When O vacancy diffusion in hexagonal La2O3 in P-3m1, No. 164 (ion charge: -2, path: the easiest that leads in all three directions) is calculated with r2SCAN on a learned potential's paths, the migration barrier in all three directions is 0.80 eV. When S vacancy diffusion in 2H-SnS2 (ion charge: -2, path: the easiest that leads in all three directions) is calculated with r2SCAN+rVV10 on a learned potential's paths, the migration barrier in all three directions is 2.11 eV. We ran r2SCAN on a learned potential's paths on interstitial Ca (Ca(i)) diffusion in CaV2O6 in C2/m, No. 12 (ion charge: 2, path: the easiest that leads in all three directions) and found that its migration barrier in all three directions is 0.97 eV. We ran r2SCAN on a learned potential's paths on interstitial Rh (Rh(i)) diffusion in Mg2Rh5GeB2 in P4/mbm, No. 127 (path: the easiest that leads in all three directions) and found that its migration barrier in all three directions is 1.77 eV. We ran r2SCAN on a learned potential's paths on Li vacancy diffusion in M-LiTa3O8 (ion charge: 1, path: the easiest that leads in all three directions) and found that its migration barrier in all three directions is 2.26 eV. We ran r2SCAN on a learned potential's paths on Cu migration by the interstitial mechanism in kesterite Cu2ZnGeS4 in I-4 (charge: 1, path: the easiest that leads in all three directions) and found that its migration barrier in all three directions is 0.25 eV. We ran r2SCAN on a learned potential's paths on O vacancy diffusion in PbZrO3 in Amm2, No. 38 (ion charge: -2, path: the easiest that leads in all three directions) and found that its migration barrier in all three directions is 0.52 eV. We ran r2SCAN on a learned potential's paths on Cu vacancy diffusion in epsilon-Cu3Sn in Cmcm, No. 63 (path: the easiest that leads in all three directions) and found that its migration barrier in all three directions is 1.16 eV. We ran r2SCAN on a learned potential's paths on Zn vacancy diffusion in Zn2TiON2 in Cmc21, No. 36 (ion charge: 2, path: the easiest that leads in all three directions) and found that its migration barrier in all three directions is 1.39 eV. When interstitial C (C(i)) diffusion in Ti2Ta2C3 in C2/m, No. 12 (path: the easiest that leads in all three directions) is calculated with r2SCAN on a learned potential's paths, the migration barrier in all three directions is 4.70 eV. When N migration by the vacancy mechanism in Ga3AlN4 in Cm (charge: -3, path: the easiest that leads in all three directions) is calculated with r2SCAN on a learned potential's paths, the migration barrier in all three directions is 3.41 eV. We ran r2SCAN on a learned potential's paths on O vacancy diffusion in SrLu2O4 in Cmcm, No. 63 (ion charge: -2, path: the easiest that leads in all three directions) and found that its migration barrier in all three directions is 1.61 eV.